thermal atomic layer deposition of Rh on Rh(211) using Rh(CH2CHCH2)3, O3 and H2, pulsed in that order, doses: 10 Pa for 2 s then 100 Pa for 10 s then 100 Pa for 10 s, with 5 s purges
functional: a mean-field microkinetic model on optB88-vdW//rev-vdW-DF2 (worse than guessing on published processes)
remark: this model missed its lab check; every site acts as a step edge in the model; the precursor already loosens a ligand as it lands; the model has no sink for the precursor's carbon, so any that stays limits growth
onset temperature of the ALD window in a scan from 50 to 400 °C: 50 °C

thermal ALD of Ru on Ru(0001) from Ru(tmm)(CO)3, then H2O, doses: 10 Pa for 2 s then 100 Pa for 10 s, with 5 s purges, tmm: trimethylenemethane
functional: a mean-field microkinetic model on r2SCAN+rVV10//rev-vdW-DF2 (worse than guessing on published processes)
remark: this model missed its lab check; the model has no sink for the precursor's carbon, so any that stays limits growth
onset temperature of the ALD window in a scan from 50 to 400 °C: 325 °C